{"formula": "HfTaN", "sg": "P4/nmm", "case": "(100) surface, 8.2 Å thick film", "xc": "vdW-DF-cx", "density of electronic states g(E) within roughly 0.2 eV on either side of the Fermi level [states/eV per atom]": 0.690}
{"formula": "TiV₂Mn", "sg": "Immm", "xc": "DFT (LDA)", "density of electronic states g(E) within roughly 0.2 eV on either side of the Fermi level [states/eV per atom]": 1.029, "average vF [10⁵ m/s]": 3.090}
{"formula": "MnFeAl2", "sg": "I-4m2", "case": "(100) surface, 7.2 Å film", "xc": "HISS", "density of electronic states g(E) within roughly 0.2 eV on either side of the Fermi level [states/eV per atom]": 0.274, "spin polarization around the Fermi energy [%]": 14.47, "largest local magnetic moment (spin contribution) [Bohr magnetons]": 4.166}
{"formula": "YNi₂Ge", "sg": "P6₃/mmc", "xc": "DFT-PBEsol", "density of electronic states g(E) within roughly 0.2 eV on either side of the Fermi level [states/eV per atom]": 0.640, "Hill shear modulus [GPa]": 50.89, "polycrystalline Young's modulus (Hill) [GPa]": 131.3, "elastic stiffness constant C11 [GPa]": 242.4, "elastic stiffness constant C12 [GPa]": 105.8, "elastic stiffness constant C13 [GPa]": 65.17}
{"formula": "Ca₃PdIn₃Sn₂", "sg": "P-62m", "xc": "rev-vdW-DF2", "density of electronic states g(E) within roughly 0.2 eV on either side of the Fermi level [states/eV per atom]": 0.302}
{"formula": "SrMg₄", "sg": "I4/m", "case": "(110) surface, 10.2 Å thick film", "xc": "DFT-r2SCAN", "density of electronic states g(E) within roughly 0.2 eV on either side of the Fermi level [states/eV per atom]": 0.724}
{"formula": "IrAl3", "sg": "Cmcm", "case": "(001) surface, 16.9 Å film", "xc": "vdW-DF2", "density of electronic states g(E) within roughly 0.2 eV on either side of the Fermi level [states/eV per atom]": 0.317}
{"formula": "V₅WRu₄", "sg": "P4/mmm", "case": "(110) surface, 8.5 Å thick film", "xc": "r2SCAN+SOC", "density of electronic states g(E) within roughly 0.2 eV on either side of the Fermi level [states/eV per atom]": 0.926}
{"formula": "Ta₈Pt", "sg": "I4/mmm", "case": "(100) surface, 19.2 Å thick film", "xc": "HSE12s", "density of electronic states g(E) within roughly 0.2 eV on either side of the Fermi level [states/eV per atom]": 0.707}
{"formula": "Hf₂Co₃Si₄", "sg": "P2₁/c", "case": "(001) surface, 7.2 Å thick film", "xc": "DFT-r2SCAN", "density of electronic states g(E) within roughly 0.2 eV on either side of the Fermi level [states/eV per atom]": 0.624}
{"formula": "TiAgAl₂", "sg": "I-4m2", "case": "(100) surface, 5.8 Å thick film", "xc": "PBEsol+SOC", "density of electronic states g(E) within roughly 0.2 eV on either side of the Fermi level [states/eV per atom]": 0.993}
{"formula": "Hf2Mo3Ge4", "sg": "P21/c", "case": "(010) surface, 10.2 Å film", "xc": "r2SCAN+D3(BJ)", "density of electronic states g(E) within roughly 0.2 eV on either side of the Fermi level [states/eV per atom]": 0.504}
{"formula": "Ti₃Ni₃GeSi₂", "sg": "P-62m", "xc": "DFT (LDA)", "density of electronic states g(E) within roughly 0.2 eV on either side of the Fermi level [states/eV per atom]": 0.649}
{"formula": "TaNiGe", "sg": "Pnma", "case": "(100) surface, 6.2 Å thick film", "xc": "DFT (LDA)", "density of electronic states g(E) within roughly 0.2 eV on either side of the Fermi level [states/eV per atom]": 1.042}
{"formula": "HfNb₆Mo₂", "case": "(001)-cut slab, approximately 9 Å thick, indexed in the ordered unit cell, with V on the outermost Nb sites", "xc": "DFT (LDA)", "density of electronic states g(E) within roughly 0.2 eV on either side of the Fermi level [states/eV per atom]": 1.221}
{"formula": "Y₃PTe₂", "sg": "P-3m1", "xc": "SCAN+rVV10", "density of electronic states g(E) within roughly 0.2 eV on either side of the Fermi level [states/eV per atom]": 0.433}
{"formula": "WRh2Cu", "case": "(100) film, about 8 Å thick ({110} on the underlying tetragonal axes)", "xc": "DFT (LDA)", "density of electronic states g(E) within roughly 0.2 eV on either side of the Fermi level [states/eV per atom]": 1.038}
{"formula": "ordered Mn₂Ga₀.₅Al₂.₅", "sg": "C2/m", "case": "(010) surface, 7.9 Å thick film", "xc": "DFT-PBEsol", "density of electronic states g(E) within roughly 0.2 eV on either side of the Fermi level [states/eV per atom]": 0.703, "spin polarization around the Fermi energy [%]": -26.99, "largest local magnetic moment (spin contribution) [Bohr magnetons]": 2.891}
{"formula": "HfTiInN", "sg": "P-3m1", "case": "(11-20) surface, 7.9 Å thick film", "xc": "DFT-r2SCAN", "remark": "doubtful", "density of electronic states g(E) within roughly 0.2 eV on either side of the Fermi level [states/eV per atom]": 0.556}
{"formula": "HfPd₂Cu", "sg": "Pmmn", "case": "(100) surface, 4.5 Å thick film", "xc": "r2SCAN+SOC", "density of electronic states g(E) within roughly 0.2 eV on either side of the Fermi level [states/eV per atom]": 0.422}
{"formula": "YAg₂Al", "sg": "Fm-3m", "xc": "DFT-r2SCAN", "density of electronic states g(E) within roughly 0.2 eV on either side of the Fermi level [states/eV per atom]": 0.336, "average vF [10⁵ m/s]": 7.149}
{"formula": "Mo₃N₂", "sg": "R-3m", "case": "(10-11) surface, 4.9 Å thick film", "xc": "DFT-HSE06", "density of electronic states g(E) within roughly 0.2 eV on either side of the Fermi level [states/eV per atom]": 0.325}
{"formula": "YB₆", "sg": "Pm-3m", "xc": "DFT-r2SCAN", "density of electronic states g(E) within roughly 0.2 eV on either side of the Fermi level [states/eV per atom]": 0.120}
{"formula": "WFe₂Al", "sg": "P4/mmm", "case": "(110) surface, 8.1 Å thick film", "xc": "DFT-PBEsol", "density of electronic states g(E) within roughly 0.2 eV on either side of the Fermi level [states/eV per atom]": 0.695}